First-principles data

Li2Rb2OBr2 (space group I4/mmm, No. 139); BLYP+D3; ΔHf -1.94 eV/atom
Rb2SBr4 (space group I4/mmm, No. 139); PBEsol; lowest zone-center optical phonon frequency (negative if imaginary) 26.19 cm-1; average electronic part of the relative permittivity 3.467; mean long-wavelength refractive index 1.862